Calculated properties

crystal	system	method	frequency of the lowest Γ-point optical mode (negative values denote imaginary frequencies) [1/cm]
rutile PbO2	+2.4% biaxial strain in the (100) plane, other dimensions held	LDA	67.98